According to r²SCAN ΔSCF on r²SCAN+rVV10 geometries, a Si atom (in a molecule with no bond to the surface; bonded to N and 3 C) of intact adsorbed SiMe3(NEt2) on α-cristobalite SiO2(101) with 4.9 single silanols per nm² (coverage 0.61 per nm²) (remark: not checked against measurements) has a core-level Si 2p3/2 binding-energy shift (relative to Si bonded to N and 3 C in gaseous SiMe3(NEt2)) of 0.19 eV, an initial-state part of the Si 2p3/2 shift (relative to Si bonded to N and 3 C in gaseous SiMe3(NEt2)) of 0.82 eV and a final-state (screening) part of the Si 2p3/2 shift (relative to Si bonded to N and 3 C in gaseous SiMe3(NEt2)) of -0.63 eV.

At the RPBE//r²SCAN+rVV10 level, the etch step (*Si)3Si• + NF3(g) → (*Si)3SiF + NF2(g) (the dangling bond taking F from NF3) on (111)-oriented silicon in which every top surface atom carries one H atom (simulation box with 1.15 nm² in-plane area) (remark: not checked against measurements) shows an initial-state adsorption energy Ead (negative for binding) of 0.15 eV, a reaction energy from separated reactants to separated products of -3.00 eV, a final-state energy relative to the separated reactants (products still adsorbed) of -2.93 eV and a desorption energy of the gas-phase product of -0.07 eV.

According to r²SCAN on HSE06 geometries, interstitial C (C_{i}) in wurtzite aluminum nitride (space group P6_3mc, No. 186) (charge +1, spin 1/2, about Cs symmetry, nucleus: N with 1 C at 1.24 Å and 2 Al at 1.91 Å, with the most spin) (remark: in a test radical the isotropic part was over 25% off the all-electron value) has a ¹⁴N Fermi contact hyperfine constant of 23.2 MHz and a ¹⁴N anisotropic hyperfine constant b (A∥ = a + 2b) of 24.9 MHz.

At the ωB97M-V//ωB97X-D3(BJ) level, gaseous Se2 (name: diselenium) (remark: the singlet is spin-contaminated, so the true gap is probably about twice this) shows a ΔE(triplet → singlet) excluding zero-point energy of 0.23 eV.

At the rev-vdW-DF2 level, TiI4* -> TiI3* + I* on γ-TiAl(110) with Al termination (remark: this method puts whole depositions too far uphill; an adsorbed state has a lower form, perhaps behind a barrier) shows a ΔrE for separately adsorbed species of -1.47 eV.

According to rev-vdW-DF2 on r²SCAN+rVV10 geometries, the reaction Si-C + HBr → Si-Br + H-C of one molecule with one Si-C bond in hydrogenated amorphous silicon carbonitride (SiCN:H) with 39% H (modelled as Si36N22C28H54) (lowest found in a search over such bonds) (remark: barely checked against measurements; the glass is a bond-switching model; probably about 0.2 eV too low, to judge by coupled cluster on molecules; the molecule may have easier ways to react) has an energy of the transition state with respect to the separated reactants (free molecule and glass) of -0.19 eV.

At the a mean-field microkinetic model on rev-vdW-DF2 (worse than guessing on published processes) level, thermal ALD of NiSi on Ni/Si-terminated NiSi(111) from NiCl2, then Si2H6 (doses: 10 Pa for 2 s then 100 Pa for 10 s, with 5 s purges) (remark: this model missed its lab check; growth from the precursor alone may be false; some by-products' volatility is assumed; whether it grows is reversed if a metal atom can join or leave the film with one halogen; unlimited, CVD-like growth from an endless supply of gas, off the film's composition; the amount may depend on the film's assumed reach) shows a net areal density of Ni atoms added per cycle at 400 °C of 48 atoms/nm² and a net areal density of Si atoms added per cycle at 400 °C of 96 atoms/nm².

According to scalar-relativistic CCSD(T), the Cs–Ta pair (neutral atoms, isolated) (pair energy minus the sum of the isolated-atom energies, lowest state found) (remark: not checked against measurements; lacks spin-orbit coupling, which matters here) has an energy relative to the separated atoms at R = 1.2 Å of 141.8 eV, an energy relative to the separated atoms at R = 1.3 Å of 96.83 eV, an energy relative to the separated atoms at R = 1.4 Å of 65.89 eV, an energy relative to the separated atoms at R = 1.5 Å of 44.67 eV, an energy relative to the separated atoms at R = 1.6 Å of 30.35 eV and an energy relative to the separated atoms at R = 1.8 Å of 13.91 eV.

At the ωB97X-D3(BJ) level, gaseous SiH2Ph⁻ (singlet, anion of: dihydrido(phenyl)silicon) shows a centre-to-ligand Si–H distance of 1.535 Å, a centre-to-ligand Si–C distance of 1.931 Å, a C–Si–H angle of 97 ° and a H–Si–H valence angle of 96 °.

According to r2SCAN, a Zn atom (bonded to 4 O; to 5 O without the defect; 2.60 Å from the defect) at interstitial H (charge -1; as a hydroxyl; nearest metals Ga at 2.3 Å, In at 2.4 Å, Ga at 2.6 Å, Zn at 2.6 Å and In at 2.6 Å) in amorphous In-Ga-Zn oxide (In:Ga:Zn = 1:2:1) (remark: such values missed their lab check; a learned potential made the glass; metals trap two of the electrons, and in HSE06 such forms are almost never as stable as charge +1; includes a lasting rearrangement of the glass) has a ⁶⁷Zn quadrupole coupling constant (C_Q) of 29.9 MHz and an asymmetry parameter η of the electric field gradient tensor of 0.28.

According to r²SCAN+rVV10, a substrate-free Hf0.5Zr0.5O2 film with a thickness of 8 cation layers, cut parallel to the (100) plane of the polar Pca21 crystal (polarization along the c axis, alternating Hf/Zr layers, bare surfaces) (remark: this method missed its lab check) has a Δd_1,2/d_bulk (cation layers counted from the positive-polarization face) of 1.1 %, a Δd_2,3/d_bulk (cation layers counted from the positive-polarization face) of 0.7 %, a Δd_3,4/d_bulk (cation layers counted from the positive-polarization face) of 0.3 %, a Δd_4,5/d_bulk (cation layers counted from the positive-polarization face) of 0.2 %, a Δd_5,6/d_bulk (cation layers counted from the positive-polarization face) of 0.3 % and a Δd_6,7/d_bulk (cation layers counted from the positive-polarization face) of 0.8 %.

At the r2SCAN level, an O atom (bonded to 1 In, 1 Ga and 1 Zn; 3.62 Å from the defect) at an O vacancy (charge +2; the missing O was bonded to 2 In and 1 Ga; nearest metals In at 2.3 Å, Ga at 2.9 Å, In at 3.0 Å, Ga at 3.7 Å and Ga at 3.8 Å) in amorphous InGaZnO4 (remark: not checked against measurements; a learned potential made the glass; without the cell's charged background, about 0.2 eV higher per unit of positive charge; with the core hole its sign may differ) shows an initial-state contribution to the O 1s binding energy shift from the average over O atoms in the defect-free film of -0.01 eV and an initial-state O 1s core-level shift (CLS) from the same atom's binding energy in the pristine structure of 0.23 eV.

At the r²SCAN-D4//ωB97X-D3(BJ) level, the gas-phase dissociation TeH(iPr) → TeH + iPr (remark: not checked against measurements) shows an energy required to break the bond at T = 0 K of 1.83 eV.

According to PBEsol + Boltzmann transport, face-centred cubic copper with a clean, flat (331) surface (p(1×1) cell) (remark: the same calculation in r2SCAN missed its lab check) has a degree of diffuse electron scattering, 1 - p (0 when purely specular) of 0.339, a Δρ·d per surface, thick-film limit, averaged over current directions of 4.29 μΩ cm nm, a dρ/d(1/t) per surface in the thick-film limit, J ∥ [1-10] of 1.49 μΩ cm nm, a dρ/d(1/t) per surface in the thick-film limit, J ∥ [11-6] of 7.08 μΩ cm nm, a pre-relaxation diffuseness 1 - p of electron scattering (0 if perfectly specular) of 0.340 and an excess resistivity × film thickness per surface, thick-film limit, assuming completely diffuse surface scattering of 12.66 μΩ cm nm.

At the r2SCAN level, an unsupported (10-10) film with a thickness of 0.7 nm, made of ruthenium metal (space group P6_3/mmc, No. 194) (6 atomic planes, top and bottom Ru-terminated and truncated 0.78 Å above the next plane, [0001] transport at 300 K) (remark: not checked against measurements; magnetic here, unlike the bulk, perhaps spuriously; functionals differ widely on its moments) shows a ballistic conductance per unit width for a Fermi level shift of -0.2 eV of 11.4 G₀/nm, a ballistic conductance per unit width for a Fermi level shift of -0.1 eV of 11.4 G₀/nm, a ballistic conductance per unit width for a Fermi level shift of +0.1 eV of 9.73 G₀/nm and a ballistic conductance per unit width for a Fermi level shift of +0.2 eV of 9.47 G₀/nm.

At the r2SCAN level, rock salt AlN with Mg on 33.3% of the cation sites and Ta on 16.7% of the cation sites (stress-free, one quasi-random Al24Mg16Ta8N48 cell) (remark: the same calculation in r2SCAN+rVV10 missed its lab check) shows a relative energy with respect to the wurtzite phase of 48.0 meV per formula unit.

At the rev-vdW-DF2//r²SCAN+rVV10 level, HNEtMe adsorbed on a free monolayer of MoS2 (molecular adsorption, coverage 0.72 nm⁻²) (remark: not checked against measurements) shows an E_slab+ads − E_slab − E_ads,free of -0.40 eV.

At the B2GP-PLYP-D3(BJ)//ωB97X-D3(BJ) level, dissociative electron attachment to gas-phase AuBr2 yielding Br⁻ and AuBr (remark: not checked against measurements; includes a large, rough spin-orbit shift) shows a reaction threshold energy from thermochemistry at 0 K of -1.04 eV.

At the scalar-relativistic PBE0 level, the Li–Hf pair (neutral atoms, isolated) (lowest unrestricted SCF solution located) (remark: unlike r2SCAN's) shows an excess of α over β electrons at an interatomic distance of 0.45 Å of 1 and an excess of α over β electrons at an interatomic distance of 1.8 Å of 1.

At the r²SCAN molecular dynamics level, a primary knock-on oxygen atom in magnesia (space group Fm-3m, No. 225) (T = 0 K, 184 atoms, CN = 6 (Mg), initial velocity along [-0.38 0.53 1], 33° off the PKA→bonded neighbor vector, impact parameter b = 1.1 Å to Mg 1.8 Å ahead) shows a maximum kinetic energy of any atom other than the PKA at a recoil energy of 11.9 eV of 2.2 eV, a maximum kinetic energy of any atom other than the PKA at a recoil energy of 17.2 eV of 3.0 eV, a maximum kinetic energy of any atom other than the PKA at a recoil energy of 20.6 eV of 3.4 eV, a maximum kinetic energy of any atom other than the PKA at a recoil energy of 24.8 eV of 3.8 eV, a maximum kinetic energy of any atom other than the PKA at a recoil energy of 29.7 eV of 5.7 eV and a maximum kinetic energy of any atom other than the PKA at a recoil energy of 32.6 eV of 7.7 eV.

At the ωB97M-V/SMD//B3LYP-D4 with no outer waters level, the aqueous conversion of [Co(C2H7NO)(H2O)4]³⁺ (octahedral, singlet, ligand bound by 1 alcohol OH and 1 amine N, protonated at coordinated alcohol O) to [Co(C2H7NO)(H2O)5]³⁺ (octahedral, singlet, ligand bound by 1 amine N, protonated at alcohol O) (balanced by liquid water; ligand, in any protonation state: ethanolamine) (remark: not checked against measurements) shows a ΔG° at 25 °C of 22.2 kJ/mol.

According to CCSD(T)//ωB97X-D3(BJ), the WBr3 + O channel of gas-phase WOBr3 dissociation (remark: not checked against measurements; some of this molecule's thresholds have a large triples correction) has an energy required to break the bond at T = 0 K of 7.10 eV.

At the ωB97M-V/SMD//B3LYP-D4 with 12 explicit outer waters level, [Bi(SO4)(H2O)6]⁺ in aqueous solution (capped trigonal prismatic, singlet, ligand bound by 1 sulfuryl O; ligand, in any protonation state: sulfate) shows a total charge on the outer waters from IAO population analysis of 0.36 e.

According to ωB97M-V//ωB97X-D3(BJ), gaseous ScCl (name: scandium monochloride) (remark: a ground state's spin is unsure; spin-contaminated) has a spin multiplicity of the ground state of 1.